Calculated properties

formula, symmetry, method, remark, enthalpy of mixing ΔH_mix from the R3m end members PbSnSSe and PbSnSTe [meV atom⁻¹]
Pb2Sn2S2TeSe, Pm, HSE06, doubtful: it includes the strain energy of another functional's geometry, 5.526
Pb3Sn3S3TeSe2, Cm, PBE, -, 5.325